1. Fe3B2 [P4/mbm], pressure: 6 GPa: DFT-PBEsol mean atomic volume 8.2 A^3/atom
2. LuSr2AsO6 [C2/m]: MACE-MPA-0 (machine-learned potential) (remark: without LO-TO splitting) highest Γ-point phonon frequency 748 1/cm
3. Ni7PtAl4 [Pm]: MACE-MPA-0 (machine-learned potential) mean atomic volume 12.0 A^3/atom
4. Ge5Si2 [R3m], pressure: 4.5 GPa: LAK theoretical E_g (direct) 1.255 eV